Q: What does r²SCAN+rVV10 give for InGeTe3 (P2_1/m, No. 11) (remark: elastically unstable)?
A: The 46 component of the elastic stiffness tensor in Voigt notation is -4.4 GPa.

Task: estimate the r²SCAN+U result for BaNiF5 (P2_12_12_1, No. 19).
Answer: 11 component of the elastic stiffness tensor in Voigt notation 65.9 GPa, 12 component of the elastic stiffness tensor in Voigt notation 44.0 GPa, 13 component of the elastic stiffness tensor in Voigt notation 29.4 GPa, 22 component of the elastic stiffness tensor in Voigt notation 84.6 GPa, 23 component of the elastic stiffness tensor in Voigt notation 44.1 GPa and 33 component of the elastic stiffness tensor in Voigt notation 126 GPa

Q: What does DFT (r2SCAN) give for ZrCu5 (F-43m)?
A: The 11 component of the elastic stiffness tensor in Voigt notation is 230 GPa, the 12 component of the elastic stiffness tensor in Voigt notation is 119 GPa and the 44 component of the elastic stiffness tensor in Voigt notation is 73.2 GPa.

Task: estimate the DFT (r2SCAN) result for LiNdTi2O6 (Pmc21).
Answer: 11 component of the elastic stiffness tensor in Voigt notation 279 GPa, 12 component of the elastic stiffness tensor in Voigt notation 116 GPa, 13 component of the elastic stiffness tensor in Voigt notation 107 GPa, 22 component of the elastic stiffness tensor in Voigt notation 274 GPa, 23 component of the elastic stiffness tensor in Voigt notation 68.1 GPa and 33 component of the elastic stiffness tensor in Voigt notation 186 GPa